Calculated properties

Calculations on the reaction C4H9S* → C4H8 + SH* at a full inhibitor layer of butanethiol (bound by BuSH → C4H9S* + ½ H2; 6.1 per nm²) on bare W(110) (1.48 nm² cell) with r²SCAN+rVV10 yield a length of the new H-S bond in the product of 1.39 Å.